DFT results

* AgAlTe4Zn2 in I-42m, no. 121, nitrogen replacing tellurium (N_Te): HSE06 hybrid DFT (0/-1) defect level above the top of the valence band 0.05 eV, (0/-1) defect level below the bottom of the conduction band 2.03 eV
* ordered ZnTe0.5Se0.5 in Cm, no. 8, (010) facet, terminated by Zn2TeSe over Zn2TeSe: r2SCAN+rVV10 surface relaxation Δz of the outer Se atoms (relative to the slab center, outward positive) 0.05 angstrom, surface relaxation Δz of the outer Te atoms (relative to the slab center, outward positive) 0.30 angstrom
* CdS in P63mc, no. 186, phosphorus replacing sulfur (P_S), Wyckoff position 2a (0, 0, 0.19): r2SCAN+rVV10 with HSE06 band edges unpaired-spin count for q = +2 1, unpaired-spin count for q = +1 0.00, unpaired-spin count for q = 0 1, unpaired-spin count for q = -1 0.00
* BaF6Ni in R-3m, no. 166, (11-20) facet, terminated by 2 F over BaNiF2, from the bulk band edges: HSE06 hybrid DFT E_vac − E_CBM 6.57 eV
* θ-Al2O3 in C2/m, no. 12, defect pair of silicon replacing aluminum and an aluminum monovacancy (Si_Al–V_Al): r2SCAN meta-GGA (remark: v_Al(-3) may not be converged) pairing energy (Si_Al (q = +1) + V_Al (q = -3) → (Si_Al-V_Al) (q = -2), isolated defects minus complex) 1.44 eV
* Na2TiGeO5 in P4/nmm, (101) surface, ending in half a plane of Na over 2 O, from the bulk band edges: HSE06 hybrid DFT E_vac − E_CBM 1.33 eV
* CaMg2N2 in P-3m1, no. 164, calcium monovacancy (V_Ca): r2SCAN with HSE06 band edges (remark: further charges may be stable) unpaired-spin count for q = -1 1, unpaired-spin count for q = -2 0.00
* C2H10As2N2O4 in C2/c, no. 15, fluorine replacing oxygen (F_O), Wyckoff position 8f (0.16, 0.5, 0.52): r2SCAN+rVV10 with HSE06 band edges (+1/0) defect level above the top of the valence band 2.39 eV, (+1/0) defect level below the bottom of the conduction band 2.38 eV, (0/-1) defect level above the top of the valence band 3.40 eV, (0/-1) defect level below the bottom of the conduction band 1.37 eV
* AsSc4Se4 in I4/m, no. 87, (110) facet, terminated by Se over Sc and Se: r2SCAN meta-GGA directionally averaged tensile surface stress 1.5 N/m
* V2FeGe in Ama2, (001) surface, ending in Fe over V: r2SCAN meta-GGA WF 4.28 eV
* cadmoselite (CdSe), selenium-on-cadmium antisite (Se_Cd): r2SCAN+rVV10 with HSE06 band edges (remark: further charges may be stable) unpaired-spin count for q = +2 0.00, unpaired-spin count for q = +1 1, unpaired-spin count for q = 0 0.00, unpaired-spin count for q = -2 0.00
* F6Ge2Mn in C2/c, no. 15, (001) facet, terminated by F over GeF2: r2SCAN+U directionally averaged tensile surface stress 0.4 N/m